r2SCAN+U gives K1 O5 Si1 U1 (C2/c, no. 15) a mean Bader charge (K) of 0.86 e, a mean Bader charge (U) of 2.93 e, a mean Bader charge (Si) of 3.31 e and a mean Bader charge (O) of -1.42 e.
DFT-r2SCAN predicts that In7 Rh4 Y3 (C2/m, no. 12) has a mean Bader charge (Y) of 1.71 e, a mean Bader charge (Rh) of -1.31 e and a mean Bader charge (In) of 0.01 e.
r2SCAN+rVV10 predicts that UOIBr (Pc) has a mean Bader charge (U) of 2.34 e, a mean Bader charge (O) of -1.23 e, a mean Bader charge (I) of -0.50 e and a mean Bader charge (Br) of -0.61 e.
r2SCAN+rVV10 gives La5 Sb1 Se4 (I4/mmm, no. 139) a mean Bader charge (La) of 1.55 e, a mean Bader charge (Sb) of -1.65 e and a mean Bader charge (Se) of -1.52 e.
DFT-r2SCAN predicts that B2 Ir2 Sm1 (Fddd, no. 70) has a mean Bader charge (Sm) of 1.72 e, a mean Bader charge (Ir) of -0.93 e and a mean Bader charge (B) of 0.07 e.
r2SCAN+rVV10 predicts that Ag1 Br8 H2 Pu1 (P-1, no. 2) has a mean Bader charge (Ag) of 0.64 e, a mean Bader charge (Pu) of 2.04 e, a mean Bader charge (H) of 0.20 e and a mean Bader charge (Br) of -0.38 e.
DFT-r2SCAN gives CaMn6Ge6 (P6/mmm) a mean Bader charge (Ca) of 1.30 e, a mean Bader charge (Mn) of 0.28 e and a mean Bader charge (Ge) of -0.50 e.
DFT-r2SCAN gives Pu2 S6 Ti1 Tl3 (C2/m, no. 12) a mean Bader charge (Tl) of 0.60 e, a mean Bader charge (Pu) of 1.79 e, a mean Bader charge (Ti) of 1.73 e and a mean Bader charge (S) of -1.19 e.